According to rev-vdW-DF2, HCl on a (2×1)-O overlayer at threefold hollows on W(110), θ_O = 1/2 ML (molecular adsorbate, areal density 0.88 nm⁻²) (remark: not checked against measurements; at best metastable, as a reacted form is lower in r2SCAN+rVV10) has an adsorption energy (negative if bound) of -0.29 eV. According to HSE06-D3//r2SCAN+rVV10, Ti(NMe2)4 adsorbed on a free monolayer of MoS2 (molecular adsorbate, areal density 0.72 nm⁻²) (remark: not checked against measurements) has an adsorption energy (negative if bound) of -0.99 eV. At the RPBE-D3//r2SCAN+rVV10 level, SiCl4 over fluorinated β-Ga2O3(010) bearing F at 2.9 nm⁻² in terminal and 8.7 nm⁻² in bridging sites (molecular adsorbate, areal density 0.73 nm⁻²) (remark: not checked against measurements; the surface is metastable, as it has a lower form; at best metastable, as a reacted form is lower in r2SCAN+rVV10) shows an adsorption energy (negative if bound) of -0.16 eV. According to RPBE-D3//r2SCAN+rVV10, tBuCOOH adsorbed on amorphous Si2N2O with 1.7 NH2, 3.4 OH and 3.4 NH per nm² (molecular adsorbate, areal density 0.85 nm⁻²) (remark: not checked against measurements; one small patch, and a learned potential made the glass; the surface is metastable, as it has a lower form) has an adsorption energy (negative if bound) of -1.02 eV. According to RPBE//rev-vdW-DF2, F adatom on Ir(111) precovered with 16.5 Si atoms per nm² (surface cell area 1.03 nm²) (remark: the same calculation in rev-vdW-DF2 missed its lab check on clean surfaces; the layer has a lower arrangement that the search missed; the layer is metastable) has an adsorption energy (negative if bound) of -5.21 eV and a change in adsorption energy from the clean surface (positive if weaker) of -2.03 eV. According to rev-vdW-DF2, tBuCOOH adsorbed on TiN(111), with a full layer of NH in the places of the next N (molecular adsorbate, areal density 1.08 nm⁻²) (remark: not checked against measurements; an idealized termination) has an adsorption energy (negative if bound) of -0.56 eV. According to optB88-vdW//rev-vdW-DF2, SiI3N(C(CH3)(NCH(CH3)2))(CH(CH3)2) adsorbed at the NiSi(111) facet with mixed nickel and silicon termination (remark: the same calculation in rev-vdW-DF2 missed its lab check; a lower, chelated state may have been missed) has an adsorption energy (negative if bound) of -0.91 eV and a formation energy (against CH4(g), NH3(g), SiH4(g), HI(g) and H2(g)) of 3.01 eV. According to optB88-vdW//rev-vdW-DF2, CH3NCH2 adsorbed on Al/Sc-terminated Al3Sc(111) (remark: the same calculation in rev-vdW-DF2 missed its lab check) has an adsorption energy (negative if bound) of -2.06 eV and a formation energy (against CH4(g), NH3(g) and H2(g)) of 0.99 eV. According to HSE06-D3//r2SCAN+rVV10, hydroxylated anatase TiO2(001) (4.7 terminal OH per nm²) with adsorbed HfBr4 (molecular adsorbate, areal density 0.78 nm⁻²) (remark: not checked against measurements; distant slab atoms move, so it may depend on the cell's size; the real surface's reconstruction is left out) has an adsorption energy (negative if bound) of -2.05 eV. According to RPBE-D3//r2SCAN+rVV10, NH3 precursor or reactant on a fluorinated monoclinic HfO2(-111) surface with 18.3 fluorine atoms per nm² (molecular adsorbate, areal density 0.76 nm⁻²) (remark: not checked against measurements; the surface is metastable, as it has a lower form; a bond of the surface opens) has an adsorption energy (negative if bound) of -1.08 eV. At the r2SCAN+rVV10 level, NO adsorbed on OH-terminated 4H-SiC(0001), with one OH on each top Si atom (molecular adsorbate, areal density 1.02 nm⁻²) (remark: not checked against measurements; an idealized termination) shows an adsorption energy (negative if bound) of -0.17 eV. At the HSE06-D3//r2SCAN+rVV10 level, HfCl4 on the unhydroxylated clean wz-ZnO(10-10) surface (molecular adsorbate, areal density 0.75 nm⁻²) (remark: not checked against measurements) shows an adsorption energy (negative if bound) of -4.24 eV.